Calculated properties

When MoW3Cr9 [#160] is calculated with PET-OMat-S (machine-learned potential), the transverse acoustic velocity vT in polycrystalline form is 2.531 km/s and the θD^el is 360.4 K.

When Ta2Ni3(100) [#129] (9.4 Å thick film) is calculated with TM (remark: doubtful: it includes the strain energy of another functional's geometry), the γ_surf is 3.45 J m⁻².

When SrNbIr(100) [#129] (11.3 Å thick film) is calculated with HSE06, the workfunction is 3.19 eV.

When In2Ga3PSb4(11-20) [#160] (6.5 Å thick film) is calculated with PBEsol, the γ_surf is 0.46 J m⁻².

We ran TPSS on the point defect Ga_Al in InAlAsSb [#160] (1-in-7 replacement) (remark: doubtful: it includes the strain energy of another functional's geometry) and found that its substitution energy is 0.10 eV.

When the point defect Pd_Ru in Zr3RuRh2 [#123] (1-in-4 replacement) is calculated with PBEsol, the substitution energy is 0.20 eV.

We ran EV93 on a neutral O vacancy (next to 1 Mn and 1 Ti) in Ba3Ti2MnO9 [P-3m1] (30-atom cell) and found that its total spin magnetic moment of the cell is 8.001 μ_B and its largest local magnetic moment (spin contribution) is 3.554 μ_B.

When a neutral Se vacancy (site 3 of 3) in In4Ga2Te3Se3 [P3m1] (36-atom cell, from the pure elements) is calculated with LDA (remark: doubtful: it includes the strain energy of another functional's geometry), the E_f is 2.67 eV.

When Mg3PdCu [#63] is calculated with r2SCAN, the E_f is -0.33 eV atom⁻¹.

We ran r2SCAN on NiAgCu2(11-20) [#160] (5.2 Å thick film) (remark: doubtful) and found that its workfunction is 4.27 eV.

When Zn2CdHgTeSe3 [#8] is calculated with r2SCAN, the volume per atom is 27.2 A^3/atom.

When the neutral point defect Pd_Ru in V6RuPd [#200] (32-atom host supercell, chemical potentials taken from the elemental phases) is calculated with HSE06 (remark: doubtful: it includes the strain energy of another functional's geometry), the E_f is 0.78 eV.